- HfTaC2 (space group P4/mmm, No. 123): r2SCAN average DOS within approximately ±0.2 eV of the Fermi level 0.249 states/eV per atom, average vF 8.571 10⁵ m/s
- FeNbAs2Cl2 (space group P-6m2, No. 187), spin-restricted: PBEsol average DOS within approximately ±0.4 eV of the Fermi level 0.561 states/eV per atom
- Sn4Ge3Si5 (space group Cm, No. 8): LDA calculated VBM–CBM gap 0.00 eV
- CoAl2 (space group P-3m1, No. 164), pressurized to 4 GPa: PBEsol lattice parameter a 2.728 Å, c 6.014 Å, mass density 4.836 g/cm^3, average nearest-neighbor distance 2.411 Å, shortest center-to-vertex distance in the Co coordination polyhedron 2.411 Å, longest Co–X distance (X = first-shell neighbor) 2.411 Å
- NbSe2, sheet: PBEsol work function Φ 5.57 eV
- ordered Mg0.5Cd0.5WO4 (space group P2, No. 3), lattice parameters set to MgZnW2O8 values: PBE (remark: doubtful) reciprocal of the direction-averaged inverse hole effective mass 1.626 m0
- half-Heusler TiCoSb (space group F-43m, No. 216), pressurized to 6 GPa: HSE06 calculated minimum direct energy gap 2.528 eV
- alpha-MoO3 (space group Pnma): SCAN (remark: doubtful: it includes the strain energy of another functional's geometry) formation energy per atom -2.10 eV/atom [experiment: formation enthalpy -745 kJ/mol, or -1.93 eV/atom (orthorhombic, 298 K)]
- Zr3SnS8, sheet: HSEsol ionization potential 7.11 eV
- ordered GaSb0.5As0.5 (space group P3m1, No. 156): PBE V/N 27.2 Å³ per atom
- Ag3In5Sn3Sb (space group Amm2, No. 38): PET-OMat-S (machine-learned potential) (remark: doubtful: it relaxed to a cell whose proportions differ from the given one's by over 8%) formation energy per atom 0.02 eV/atom
- Sr2MgReO6 (space group Fm-3m, No. 225), [001]–[110] shear strain: +6.75%: PBEsol total magnetic moment per atom 0.09 μ_B/atom